At the rev-vdW-DF2 level, the band of the antisymmetric deformation of CH3 bonded to C (mixed with the scissor of CH2 bonded to C and N; antisymmetric deformation of CH3 bonded to N; 7 modes per cell) at the reacting site after the step O-H* + Hf(NEtMe)4 → O-Hf(NEtMe)3* + HNEtMe on Si(100)-(2×1), with one OH and one H on each dimer, and every OH on the same side of the row (1.2 nm² cell) (remark: not checked against measurements; the product may have lower forms) shows an out-of-plane IR intensity per cell of 11 km/mol. According to PBEsol, the band of the bend of OH bonded to Si (mixed with the Si-O stretch of OH bonded to Si; motion of the slab's own bonds; 4 modes per cell) at the reacting site before the step O-H* + SiMe2(NMe2)2 → O-SiMe2(NMe2)* + HNMe2 on SiO<sub>2</sub>(101) (α-cristobalite, 4.9 single silanols/nm²) (1.6 nm² cell) (remark: not checked against measurements) has an out-of-plane IR intensity per cell of 85 km/mol.